| Crystal | Space group | Case | Method | Computed electronic band gap [eV] |
|---|---|---|---|---|
| KRbU2O6 | Fm-3m | +3% uniaxial strain along [111] | hybrid DFT (HSE06) | 3.39 |